DFT results

| compound | symmetry | case | theory | remark | result |
|---|---|---|---|---|---|
| AuGaSrZn₂ | #107 | - | HSE06 | - | DOS within ~0.2 eV of EF 0.428 states/eV per atom |
| Nb3Ru4In | R-3m | - | HSE03 | - | DOS within ~0.2 eV of EF 0.803 states/eV per atom; Hill shear modulus 58.40 GPa; Young's modulus (Voigt–Reuss–Hill average) 162.0 GPa; elastic stiffness constant C11 358.6 GPa; elastic stiffness constant C12 193.9 GPa; elastic stiffness constant C13 169.0 GPa |
| Cu₃Rh | #139 | strained +3.6% in shear between [100] and [001] | PBEsol | - | DOS within ~0.2 eV of EF 0.705 states/eV per atom; mean magnitude of the group velocity on the Fermi surface 2.173 10⁵ m/s; strain energy 4.872 meV/atom; τ_shear 3.562 GPa |
| CoFeGa₂Ir₂Mn₂ | #115 | - | r2SCAN | - | DOS within ~0.2 eV of EF 0.431 states/eV per atom; DOS spin polarization near EF 2.16 %; max. atomic spin moment ms 3.491 μB |
| NbPb₂TaY₂ | #115 | - | PBEsol | - | DOS within ~0.2 eV of EF 0.982 states/eV per atom; elastic stiffness constant C11 105.9 GPa; elastic stiffness constant C12 118.2 GPa; elastic stiffness constant C13 64.24 GPa; elastic stiffness constant C33 174.9 GPa; elastic stiffness constant C44 44.56 GPa |
| TiMo2TaSi4 | Pmm2 | +2.4% biaxial strain in the (100) plane | AM05 | - | DOS within ~0.2 eV of EF 0.481 states/eV per atom |
| CuBi | Pmma | +1% biaxial strain in the (001) plane | LDA | doubtful | DOS within ~0.2 eV of EF 0.348 states/eV per atom |
| Ni3Sb2 | Ibam | -1% biaxial strain in the (001) plane | LDA | - | DOS within ~0.2 eV of EF 0.490 states/eV per atom |